Crystal	Case	Theory	Density of states within about 0.4 eV of the Fermi level [states/eV per atom]
A15 PtTi₃	Ag_Ti, on 1 of 24 sublattice sites	r²SCAN	1.059